[r2SCAN meta-GGA] EuNi2Si2 (I4/mmm): mean atomic volume = 15.6 Å³/atom
[r2SCAN meta-GGA] YUO4 (P4/mmm): mean atomic volume = 12.6 Å³/atom
[r²SCAN+rVV10] La5Ni6Si6 (I4/mmm): mean atomic volume = 18.7 Å³/atom
[r2SCAN meta-GGA] La4NiN (Cmcm): mean atomic volume = 26.3 Å³/atom